DFT results

formula	space group	functional	total energy with respect to the P42/mnm structure [meV atom⁻¹]
wurtzite zinc oxide	P6<sub>3</sub>mc	PBEsol+D3(BJ)	-39.60
fcc tantalum	-	PET-OMAD-S (machine-learned potential)	232.4